Task: estimate the PBEsol result for LiScCu4 (#216).
Answer: minimum optical phonon frequency ω_min at the Γ point (imaginary modes negative) 112.8 cm^-1

Q: What does r2SCAN0 give for CsLi2AsBr6 (#148)?
A: The computed lowest direct band-gap energy E_dir is 4.848 eV.

Q: What does r2SCAN give for SrLiBi (P-6m2)?
A: The volume is 30.4 Å³/atom.

Q: What does HSE06 give for ZrW5N6 (P-3m1)?
A: The near-Fermi-level density of states (DOS, window half-width ≈ 0.4 eV) is 0.409 states/eV per atom.

Task: estimate the WC result for CaHgSe2 (#166).
Answer: computed lowest direct band-gap energy E_dir 0.745 eV

Task: estimate the CHGNet 0.3.0 (machine-learned potential) result for L12 TiPd3 (+1.5% axial strain in the [111] direction) (remark: without LO-TO splitting).
Answer: highest Γ-point phonon frequency 157 cm^-1

Task: estimate the mTASK result for NaGdSe2 (#166).
Answer: total magnetic moment per atom 1.75 μB per atom

Q: What does r2SCAN+SOC give for Zr2CSn (#166)?
A: The volume is 18.2 Å³/atom.